Simulation summary

We ran rev-vdW-DF2 on GeSi₅ (space group I4̄m2, #119) (-0.8% strain applied along the [001] axis) and found that its theoretical bandgap energy is 0.5 eV.
When MoNbPt₆ (space group P6̄m2, #187) is calculated with PBEsol, the volume is 15 Å^3/atom.